First-principles data

Formula & Space group & Case & Method & Remark & Result \\
\hline
tetragonal tungsten disilicide & I4/mmm & C11b structure, in uniaxial strain normal to (110), lateral lattice held & r2SCAN meta-GGA & past the first instability in r2SCAN & tension-positive in-plane direct stress along [001] at the highest stress reached 8.11 GPa; normal stress along the in-plane direction transverse to [001] at the highest stress (tensile positive, compressive negative) 9.35 GPa; minimum Si–Si distance at maximum stress among atoms that are neighbors in the unstrained crystal 2.56 Å; max. Si-Si interatomic distance at max. stress (zero-strain neighbor list) 3.06 Å; smallest tungsten–silicon separation at maximum stress between atoms that were neighbours at zero strain 2.61 Å; maximum W–Si bond length at peak stress (bonds as defined in the unstrained crystal) 3.03 Å \\
SiC & P63mc & 4H polytype, in biaxial tension in (11-20), equal strains in the plane, free along its normal & r2SCAN meta-GGA & - & tension-positive in-plane direct stress along [0001] at the highest stress reached 45.6 GPa; normal stress along the in-plane direction transverse to [0001] at the highest stress (tensile positive, compressive negative) 46.9 GPa; smallest silicon–carbon separation at maximum stress between atoms that were neighbours at zero strain 1.94 Å; maximum Si–C bond length at peak stress (bonds as defined in the unstrained crystal) 2.24 Å \\
rhombohedral aluminum oxide & R-3c & corundum-type structure, in biaxial tension in (11-20), equal strains in the plane, free along its normal & r2SCAN meta-GGA & past the first instability in r2SCAN & tension-positive in-plane direct stress along [1-100] at the highest stress reached 25.1 GPa; normal stress along the in-plane direction transverse to [1-100] at the highest stress (tensile positive, compressive negative) 42.2 GPa; smallest aluminum–oxygen separation at maximum stress between atoms that were neighbours at zero strain 1.84 Å; maximum Al–O bond length at peak stress (bonds as defined in the unstrained crystal) 2.36 Å \\
W & Im-3m & in uniaxial strain normal to (110), lateral lattice held & r2SCAN meta-GGA & past the first instability in r2SCAN & tension-positive in-plane direct stress along [001] at the highest stress reached 26.0 GPa; normal stress along the in-plane direction transverse to [001] at the highest stress (tensile positive, compressive negative) 27.0 GPa; minimum W–W distance at maximum stress among atoms that are neighbors in the unstrained crystal 2.74 Å; max. W-W interatomic distance at max. stress (zero-strain neighbor list) 3.62 Å \\